transition-state theory on RPBE with r2SCAN+rVV10's prefactor predicts that an isolated Pt atom on pristine Pnma-NiSi(010) (b < a, c) (remark: the same calculation in r2SCAN+rVV10 missed its lab check on barriers; probably depends on the cell's size; the thin slab distorts; the surface is metastable, as it has a lower form) has a rate per path of hopping in the second easiest direction (25 °C) of 3.3e-22 s⁻¹, a rate per path of hopping in the second easiest direction (100 °C) of 2.3e-15 s⁻¹, a rate per path of hopping in the second easiest direction (250 °C) of 1.5e-07 s⁻¹ and a rate per path of hopping in the second easiest direction (400 °C) of 0.0032 s⁻¹.